DFT results

Task: estimate the LDA result for a neutral P vacancy (site 2 of 5) in Ga6P5As (P3m1) (36-atom cell) (remark: doubtful).
Answer: cell spin magnetic moment 0.433 Bohr magnetons and largest local magnetic moment (spin contribution) 0.080 Bohr magnetons

Q: What does WC give for Sn substituting for V in alpha-V2O5 (Pmmn) (12.5% Sn)?
A: The cell spin magnetic moment is 1 Bohr magnetons and the largest local magnetic moment (spin contribution) is 0.852 Bohr magnetons.

Task: estimate the PBE result for Se substituting for Br in H2Cd2O2BrCl (P3m1) (1 in 4) (remark: doubtful).
Answer: cell spin magnetic moment 0.370 Bohr magnetons and largest local magnetic moment (spin contribution) 0.222 Bohr magnetons

Task: estimate the r²SCAN+D3(BJ) result for a neutral As monovacancy (V_As) (site 2 of 4) in GaAl4PAs4 (R3m) (calculated in a cell of 40 atoms) (remark: doubtful).
Answer: cell spin magnetic moment 0.333 Bohr magnetons and largest local magnetic moment (spin contribution) 0.048 Bohr magnetons

Q: What does PBEsol give for a B dopant on a Si site (B_Si) (site 4 of 4) in GeSnSi4N8 (P1) (substitution level 1/8)?
A: The cell spin magnetic moment is 0.999 Bohr magnetons and the largest local magnetic moment (spin contribution) is 0.098 Bohr magnetons.

Q: What does PBE give for a neutral P-on-Al antisite (3-fold site) in Al2NP (R3m) (28-atom cell) (remark: doubtful)?
A: The cell spin magnetic moment is 0.296 Bohr magnetons and the largest local magnetic moment (spin contribution) is 0.104 Bohr magnetons.

Q: What does PBEsol give for B substituting for Si in MgZnSiO4 (Imma) (1 in 8)?
A: The cell spin magnetic moment is 1 Bohr magnetons and the largest local magnetic moment (spin contribution) is 0.082 Bohr magnetons.

Task: estimate the LDA result for a neutral Ta interstitial in Ta3NbN4O4 (Cm) (36-atom cell) (remark: doubtful: the moment doesn't fit the electron count, so bands are partly filled on this k-mesh).
Answer: cell spin magnetic moment 0.735 Bohr magnetons and largest local magnetic moment (spin contribution) 0.190 Bohr magnetons

Task: estimate the PBEsol result for a Pb dopant on an In site (Pb_In) in CdInAlO4 (R3m) ((0001) biaxial strain ε∥ = +1.5% (ordered-cell indexing), 1 of 4 sublattice sites) (remark: doubtful).
Answer: cell spin magnetic moment 0.121 Bohr magnetons and largest local magnetic moment (spin contribution) 0.030 Bohr magnetons

Task: estimate the r2SCAN result for a neutral Si monovacancy (V_Si) in Mg2GeSiN4 (I-4) (calculated in a cell of 40 atoms).
Answer: cell spin magnetic moment 4.001 Bohr magnetons

Task: estimate the r²SCAN+rVV10 result for a neutral O monovacancy (v_O) (site 4 of 4) in MnFeV2O7 (C2) (calculated in a cell of 33 atoms) (remark: doubtful: the moment doesn't fit the electron count, so bands are partly filled on this k-mesh).
Answer: cell spin magnetic moment 27.64 Bohr magnetons and largest local magnetic moment (spin contribution) 3.993 Bohr magnetons

Task: estimate the PBEsol+D3 result for a neutral Al monovacancy (V_Al) in GaAlN2 (R-3m) (calculated in a cell of 32 atoms) (remark: doubtful: the moment doesn't fit the electron count, so bands are partly filled on this k-mesh).
Answer: cell spin magnetic moment 0.659 Bohr magnetons and largest local magnetic moment (spin contribution) 0.035 Bohr magnetons